Computed values

A Ga atom (bonded to 5 O; 2.90 Å from the defect) at an O vacancy holding two H (charge +2; as one H on metal and a hydroxyl; the missing O was bonded to 2 In and 2 Zn; nearest metals In at 2.0 Å, In at 2.2 Å, Zn at 2.2 Å, Zn at 2.3 Å and Ga at 3.4 Å) in amorphous InGaZnO4 of low density (5.24 g/cm³) was studied in DFT (r2SCAN) (remark: such values missed their lab check; a learned potential made the glass), where its quadrupole coupling C_Q of ⁷¹Ga equals -17.3 MHz and its field-gradient asymmetry η equals 0.58.